First-principles data

According to DFT (LDA), Li2Nb2Se3S (space group No. 156) has a lowest optical phonon frequency at Γ (imaginary shown as negative) of 51.82 cm^-1.